Compound  Case  Functional  Remark  Result
pristine Cu(100)  ordered monolayer of the thiol C7H8S (R-SH → RS* + ½ H2, R = benzyl), Γ = 5.26 molecules nm⁻², 2/cell  rev-vdW-DF2  this kind of calculation missed its lab check; without the metal adatoms that real thiolates bind; such changes were mostly too negative  work function shift relative to the uncoated surface -1.19 eV
the aqueous cleavage of the Ge-O bond of GeH2(GeH3)-OH (a cluster model of germanium) by water  3 further explicit waters, in pure water, associative path  r²SCAN-D4/SMD//B3LYP-D4  this method missed its lab check; in ωB97M-V/SMD it lies below a neighboring minimum, so is no barrier from that side  Gibbs free energy of the first transition state (Ge-O bond formation and 2 H transfers) relative to the separated reactants at 25 °C 83.3 kJ/mol; ΔG(TS2, Ge–O cleavage + 2 H transfers) vs. separated reactants at 25 °C 84.4 kJ/mol
pristine Al(111)  ordered monolayer of the sulfonic acid C8H18O3S (R-SO3H → RSO3* + ½ H2, R = octyl), Γ = 4.84 molecules nm⁻², 1/cell  r²SCAN+rVV10 on rev-vdW-DF2 geometries  this kind of calculation missed its lab check; such changes were mostly too negative; a thicker slab binds a little more weakly  work function shift relative to the uncoated surface -2.09 eV
a bilayer of GaSe-type Ga2SSe (S-Ga-Ga-Se from the bottom) on GaSe-type Ga2SSe (Se-Ga-Ga-S from the bottom) with its upper layer shifted 1/6 of the cell's long diagonal from AbbA AccA stacking  sites lettered from the bottom, anions in capitals, AbbA BaaB is at 1/3  r²SCAN+rVV10  not checked against measurements  ΔE relative to AbbA BaaB stacking 43.81 meV per unit cell; interlayer distance between facing atomic planes 3.550 Å
amorphous multicomponent oxide with In, Ga and Zn cations in a mole ratio of 1:4:1  O atom (neighbours Ga at 1.86 Å (which has 4 O), Ga at 1.86 Å (4 O), Ga at 2.08 Å (5 O), Zn at 2.38 Å (4 O); 3.11 Å from the defect) at an O vacancy holding one H (charge -1; as H on metal; the missing O was bonded to 1 In, 1 Ga and 1 Zn; nearest metals Zn at 2.2 Å, Ga at 2.2 Å, In at 2.5 Å, Ga at 2.8 Å and Zn at 3.1 Å)  DFT (r2SCAN)  not checked against measurements; a learned potential made the glass; it may ionize in a larger cell; metals trap two of the electrons, and in HSE06 such forms are almost never as stable as charge +1; without the cell's charged background, about 0.2 eV higher per unit of positive charge; with the core hole its sign may differ  initial-state ΔBE(O 1s) vs. the O mean in the defect-free film 0.48 eV; defect-induced initial-state shift in the O 1s binding energy of the same atom 0.41 eV
amorphous Ga-Zn mixed oxide with a molar Ga-to-Zn ratio of 1:2  O atom (bonded to 1 Ga and 3 Zn; 3.71 Å from the defect) at interstitial H (charge -1; as a hydroxyl; nearest metals Ga at 2.4 Å, Zn at 2.4 Å, Zn at 2.5 Å, Zn at 2.6 Å and Zn at 2.7 Å)  DFT (r2SCAN)  such values missed their lab check; a learned potential made the glass; metals trap two of the electrons, and in HSE06 such forms are almost never as stable as charge +1  ¹⁷O NMR quadrupolar coupling parameter C_Q -1.78 MHz; quadrupolar asymmetry 0.59
monoclinic hafnium oxide  C_O-Ti_Hf, charge -1, spin 1/2, on the O site with 4 Hf at a mean 2.20 Å, about C1 symmetry, nucleus: O with 3 Hf at 2.11 to 2.18 Å and 1 Ti at 2.31 Å, 2.55 Å from the atom with the most spin  DD-PBE0 on HSE06 geometries  this charge is never the stable one  isotropic ¹⁷O HFCC -27.6 MHz; electron–nuclear dipolar coupling constant T for ¹⁷O (A∥ = A_iso + 2T) -10.3 MHz; electric quadrupole interaction constant eQV_zz/h of O-17 -1.23 MHz; ∫(ρ↑ − ρ↓) dV over the atom's Voronoi cell 0.064 electrons
nitrogen-doped silicon (Fd-3m) with a substitutional dopant concentration of 2.3×10²⁰ cm⁻³ (0.463 at.%)  non-SOC calculation, ordered array of charge-neutral dopants, undoped r2SCAN cell parameters, dopant point group 3m  LAK on r²SCAN geometries  not checked against measurements; another form is close in energy, and other methods may prefer it  total magnetization per dopant atom 1 μB; N local moment 0.06 μB; magnetic moment on the ligands of N 0.25 μB
SrTiO₃ in non-crystalline form  reaction Sr-O + NH3 → Sr-NH2 + H-O of one molecule with one Sr-O bond, one scissile bond of 2.41 Å picked for a low-energy TS, attacked Sr centre bearing 7 O, departing O bearing 2 Ti and 1 Sr at 106° and 159° to the scissile bond  r²SCAN+rVV10  this method missed its lab check on reaction energies; a learned potential made the glass; other bonds change too; the search is unsure in glasses with a metal; the attacked bond doesn't fully break  reaction energy relative to the gas-phase molecule and the pristine glass (negative = exothermic) 0.19 eV
bare TiN(100)  Mg atom (bonded to 6 C, and to N of the surface) of intact adsorbed MgCp2, coverage 0.86 per nm²  r²SCAN on r²SCAN+rVV10 geometries  partly dissociated, with a bond stretched by over 18%  ground-state partial charge on Mg from Bader analysis 1.62 e; net Bader charge of the core-ionized magnesium atom, core-hole charge included 1.72 e; adsorbate's uptake of Bader electrons in response to core ionisation (overstates the charge transfer) 0.80
the reaction MoO2I2* → MoO2I* + I* on Mo(110) precovered with 10.7 CO per nm²  1.12 nm² cell  optB88-vdW//rev-vdW-DF2  the same calculation in rev-vdW-DF2 missed its lab check on clean surfaces' barriers; the barrier may be too high, as the path starts above the reactants' lowest state; the saddle has no imaginary mode on a rigid slab; the layer rearranges into a higher form than its reference, and a lower one may exist  transition-state energy relative to the gas-phase reactant -0.14 eV; transition-state energy relative to that on the clean surface, both referenced to the gas phase 5.71 eV
clean diamond(001)-2×1  neutral P atom on C's site, A = 1.01 nm² per surface cell  r²SCAN+rVV10  a carrier lies partly on the slab's underside; the reference's carrier lies at the surface, so it depends on that one's depth  mean P–host bond distance at a third-layer site between the dimer rows 1.73 Å; average P–host bond length, fourth atomic layer, between dimer rows 1.73 Å; average P–host bond length for P in the sixth atomic layer 1.69 Å